Calculated properties

ordered Sn0.125Ge0.875Se0.125Te0.875 (P1)
functional: HSE06
computed max. energy gap near EF: 0.457 eV
computed HOMO-LUMO gap: 0.457 eV

ordered In0.5Al0.5As0.5Sb0.5 (Pmmn), (100) surface plane, 12.5-Å-thick slab
functional: HISS
remark: doubtful
workfunction: 4.24 eV

D022 VPd3 (I4/mmm), Au at the Pd position (Au_Pd) (site 1 of 2), substituted fraction x = 1/24
functional: PBEsol
remark: doubtful
DOS near EF (about ±0.4 eV): 0.839 states/eV per atom
near-EF spin polarization: 11.35 %
M_tot per cell: 2.015 Bohr magnetons
maximum spin magnetic moment on a single atom: 0.936 Bohr magnetons

PdSnS4 (C2/m), Br at the S position (Br_S) (next to 1 Pd and 2 Sn), substituted fraction x = 1/36
functional: r²SCAN+rVV10
M_tot per cell: 1 Bohr magnetons
maximum spin magnetic moment on a single atom: 0.383 Bohr magnetons

CaLa2Ni2 (Cmmm), (100) surface plane, 4.1-Å-thick slab
functional: r2SCAN
surface energy per unit area: 0.80 J/m^2

HfAuAl (P-6m2), neutral Al-on-Au antisite defect (Al_Au), 36-site supercell, all Δμ = 0 relative to the elemental phases
functional: SCAN
remark: doubtful: it includes the strain energy of another functional's geometry
E_form: 0.90 eV

CsRbTlBi (Imm2), (010) surface, 12.5 Å film
functional: r2SCAN
VBM depth below vacuum: 1.93 eV

NbVP (P31m)
functional: HSE06
DOS near EF (about ±0.4 eV): 0.431 states/eV per atom

CsBH4 (F-43m), (001) surface plane, 10.8-Å-thick slab
functional: HSE06
surface energy per unit area: 0.08 J/m^2

Ti3Nb3Si4 (Amm2), neutral Ti vacancy (V_Ti) (6-fold site), 30-atom supercell
functional: r²SCAN+D3(BJ)-ATM
DOS near EF (about ±0.4 eV): 0.508 states/eV per atom

Mg4In2N (I4_1/amd), (110) surface plane, 6.2-Å-thick slab
functional: LDA
workfunction: 3.94 eV

SrMnF5 (C2/c), S at the F position (S_F) (site 1 of 3), substituted fraction x = 1/20
functional: WC
remark: not the ground state; doubtful: it includes the strain energy of another functional's geometry
energy of substitution: 3.77 eV